First-principles data

(101) surface of α-cristobalite SiO2 with 4.9 Q³ silanols/nm², band of the O-H stretch of weakly hydrogen-bonded OH bonded to Si (one mode per cell) at the reacting site before the step O-HfCl3* + H2 → O-HfHCl2* + HCl (earlier: HfCl4 binds at O-H and loses Cl as HCl), 1.6 nm² cell | GGA-PBEsol (remark: not checked against measurements) | integrated IR absorption intensity per cell, polarised along the surface normal: 140 km/mol
a-InGaZnO4 with 6.9 surface OH sites per nm², band of the O-H stretch of weakly hydrogen-bonded OH bonded to Ga (one mode per cell) at the reacting site before the step O-H* + SiH3(NiPr2) → O-SiH3* + HNiPr2, 1.2 nm² cell | rev-vdW-DF2 (remark: not checked against measurements; one small patch, and a learned potential made the glass) | integrated IR absorption intensity per cell, polarised along the surface normal: 5.8 km/mol